Task: estimate the rev-vdW-DF2 result for C2H4 adsorbed on Ir(211) precovered with 4.4 CO per nm² (1.82 nm² cell).
Answer: minimum bond length from adsorbed-species carbon to surface iridium 2.12 angstrom, C–H bond length in the adsorbate 1.10 angstrom and d_C–C of the adsorbed species 1.47 angstrom